Simulation summary

Task: estimate the r²SCAN result for CuMnTe2 in I-42d, #122.
Answer: density 5.59 g/cm³, energy above competing phases 53 meV/atom, cohesive energy 3.21 eV/atom and states at Fermi level 0.41 per eV per atom